Computed values

An O atom (neighbours Zn at 1.93 Å (which has 4 O), Zn at 1.95 Å (4 O), In at 2.09 Å (4 O); 2.31 Å from the defect) at an O vacancy (charge +1; the missing O was bonded to 1 In, 1 Ga and 2 Zn; nearest metals Zn at 1.9 Å, Ga at 2.0 Å, In at 2.5 Å, Zn at 2.9 Å and Ga at 3.7 Å) in InGaZnO4 quenched into the amorphous state at 3 K ps⁻¹ was studied in r2SCAN (remark: not checked against measurements; a learned potential made the glass; this form is never the stable one in HSE06), where its ¹⁷O a_iso equals -35.8 MHz, its smallest-magnitude principal value of the ¹⁷O hyperfine tensor equals -24.6 MHz, its intermediate-magnitude ¹⁷O A-tensor principal component equals -24.8 MHz and its principal ¹⁷O hyperfine coupling constant of largest magnitude equals -58.0 MHz.